Simulation summary

Task: estimate the DFT-PBEsol result for SnAl₂ZnN₄ (#6) (+2% (001) biaxial strain).
Answer: calculated Eg^dir 0.704 eV